Simulation summary

Q: What does SevenNet-0 (machine-learned potential) give for SnSiO₄ (Pmn2₁)?
A: The atomic volume is 10 Å^3/atom.

Q: What does DFT-PBE give for Al3GaP4 (P-43m)?
A: The maximum zone-centre phonon frequency ω_max of the modelled cell is 425.1 1/cm and the GaP–AlP mixing energy (F4̄3m endmembers as reference) is 2.252 meV/atom.

Q: What does PBE+D3(BJ) give for a 2D slab of Bi₄AsTe₄Cl (C2/m) (1 monolayer)?
A: The cleaving energy is 0.5 J/m².

Task: estimate the DFT (LDA) result for a 2D slab of Pt₃HfS₃Se₅ (Pm) (2-layer slab) (remark: doubtful).
Answer: E_vac − E_VBM 5.5 eV

Q: What does DFT-PBEsol give for In₄PAsSb₂ (Pm)?
A: The a-axis lattice constant is 7.251 angstrom, the b is 4.404 angstrom, the lattice parameter c is 7.643 angstrom, the density ρ is 5.502 g cm⁻³, the average nearest-neighbour interatomic distance is 2.644 angstrom and the average distance d_avg from In to the 4 nearest atoms is 2.709 angstrom.

Q: What does DFT-PBEsol give for the (101) surface of BaCr2As2 (I4/mmm) (11.8 Å film) (remark: not the ground state)?
A: The magnetization M is 1.1 μ_B/atom.

Task: estimate the DFT-PBEsol result for a (110) slab of Pb₂TeSe (Pmc2₁) (6.4 Å thick).
Answer: average nearest-neighbour interatomic distance 2.904 angstrom, distance between the top and bottom atomic planes of the slab 3.349 angstrom and min. internuclear distance 2.787 angstrom

Task: estimate the WC result for Hf_Nb (site 2 of 2) in Nb₃ZrC₄ (R3̄m) (1/12 substitution).
Answer: DOS within ~0.4 eV of EF 0.334 states/eV per atom

Q: What does rev-vdW-DF2 give for a (112̄0) slab of AlTi₃N₄ (P3m1) (8.0 Å thick)?
A: The work function Φ is 3.7 eV.

Q: What does DFT-PBEsol give for a 2D slab of GaInSeTe (R3m) (1 monolayer) (remark: doubtful)?
A: The EA is 4.2 eV.

Q: What does PET-OMAD-S (machine-learned potential) give for ZnCdTeSe (R3m)?
A: The atomic volume is 28 Å^3/atom.

Q: What does HSE06@PBE give for w-AlN?
A: The calculated maximum gap around the Fermi energy is 5.323 eV and the calculated occupied-unoccupied gap is 5.323 eV.
When it is measured, the band gap is 6.0 eV (hexagonal).